{"compound": "Pb2SnLa", "space_group": "#123", "method": "PET-OMAD-S (machine-learned potential)", "volume [Å³ per atom]": 28.6}